silicon vacancy close to the Si(001)/HfO₂ interface, 3.0 Å into the Si from interface 2, the lower (001) face of Si against HfO2, at a site bonded to 4 Si by TASK (remark: one site in one model; a broken-symmetry spin state; the same calculation in HSE06 missed its lab check) → (0/-1) charge transition level above the Si VBM 0.55 eV
a Si vacancy near the interface of Si4O5N2 on Si(001), 3.3 Å into the Si from interface 2, at a site bonded to 4 Si by HISS (remark: one site in one model; one charge is only metastable; includes a wider rearrangement of the stack; the carrier is trapped on other atoms nearby; its rebonding leaves an atom further out short of a bond; not converged with the cell's size; the same calculation in HSE06 missed its lab check) → (+2/+1) charge transition level above the Si VBM -0.15 eV
an O vacancy with added N near the interface of Al2O3 on Si(001), 0.2 Å into the amorphous Al2O3 from interface 1, the upper (001) face of Si against Al2O3 by HISS (remark: one site in one model; the same calculation in HSE06 missed its lab check) → (0/-1) charge transition level above the Si VBM 0.18 eV
interstitial O near the interface of SiO2 on Si(110), 1.2 Å into the Si from interface 2, bonded to 2 Si at charge 0, bonded to 2 Si at charge -2 by HSE06 (remark: one site in one model; one charge is only metastable; its rebonding leaves an atom further out short of a bond; a charge may be bound only by the small cell; this method missed its lab check) → (0/-1) charge transition level above the Si VBM 3.78 eV, (0/-1) charge transition level below the CBM of Si -2.66 eV, (0/-1) charge transition level above the a-SiO₂ VBM 7.38 eV, conduction band minimum of amorphous SiO₂ minus the (0/-1) charge transition level 0.09 eV
O vacancy near the interface of HfO2/SiO2 on Si(001) (model 2), a-HfO₂ region, 0.3 Å from interface 3 (second interface of SiO₂ with HfO₂), 3-fold coordinated to Hf by TASK (remark: one site in one model; a metastable level in HSE06; the same calculation in HSE06 missed its lab check) → (+1/0) charge transition level above the Si VBM 0.55 eV
V_N–2H complex near the Si₃N₄/Si(001) interface, distance from interface 1 into the amorphous Si₃N₄: 3.7 Å by TASK (remark: one site in one model; one charge is only metastable; the passivant doesn't stay bonded at the defect; the same calculation in HSE06 missed its lab check) → (+1/0) charge transition level above the Si VBM 1.30 eV
interstitial H near the interface of pseudomorphic Ge on Si(001), 4.1 Å into the Si from interface 1, bonded to 2 Si at charge +1, bonded to 1 Si at charge -1 by HSE06 (remark: one site in one model; one charge is only metastable; its depth differs with its charge; this method missed its lab check) → (+1/-1) charge transition level above the Si VBM 0.79 eV, (+1/-1) charge transition level below the CBM of Si 0.34 eV
silicon vacancy close to the Si(001)/Si₂N₂O interface, 2.3 Å on the Si side of interface 1, site bonded to 4 Si atoms by HISS (remark: one site in one model; a nearby site is lower; a lower state of another sort isn't counted; includes a wider rearrangement of the stack; not converged with the cell's size; the same calculation in HSE06 missed its lab check) → (+2/+1) charge transition level above the Si VBM 0.15 eV
H_i near the interfaces of the ZrO₂/SiO₂/Si(001) stack, 1.3 Å into the amorphous SiO2 from interface 1, the upper (001) face of Si against SiO2, bonded to 1 O at charge +1, bonded to 1 Si at charge -1 by HSE06 (remark: one site in one model; its rebonding leaves an atom further out short of a bond; not converged with the cell's size; its depth differs with its charge; this method missed its lab check) → (0/-1) charge transition level above the Si VBM 0.63 eV, (0/-1) charge transition level below the CBM of Si 0.50 eV, (0/-1) charge transition level above the a-SiO₂ VBM 4.49 eV, conduction band minimum of amorphous SiO₂ minus the (0/-1) charge transition level 2.98 eV, (0/-1) charge transition level above the a-ZrO₂ VBM 3.72 eV, conduction band minimum of amorphous ZrO₂ minus the (0/-1) charge transition level 1.35 eV
O_i near the interfaces of the Hf₀.₅Zr₀.₅O₂/SiO₂/Si(001) stack, lower Si(001)/SiO₂ interface 4, 0.1 Å into the Si, charge 0 bonded to 2 Si, charge -2 bonded to 2 Si by HSE06 (remark: one site in one model; one charge is only metastable; the defect moves or rebonds away from this site; not converged with the cell's size; its depth differs with its charge; this method missed its lab check) → (-1/-2) charge transition level above the Si VBM 1.81 eV, (-1/-2) charge transition level below the CBM of Si -0.68 eV, (-1/-2) charge transition level above the a-Hf₀.₅Zr₀.₅O₂ VBM 5.10 eV, conduction band minimum of amorphous Hf₀.₅Zr₀.₅O₂ minus the (-1/-2) charge transition level 0.21 eV, (-1/-2) charge transition level above the a-SiO₂ VBM 5.62 eV, conduction band minimum of amorphous SiO₂ minus the (-1/-2) charge transition level 1.85 eV